Calculated properties

Crystal  System  Functional  Remark  Defect level (0/-1) above the valence band edge of monolayer WS2 [eV]
an S vacancy near the interface of amorphous HfO2 on monolayer WS2  1.5 Å into the monolayer WS2 from interface 2, at a site bonded to 3 W  TASK  one site in one model; the same calculation in HSE06 missed its lab check  1.53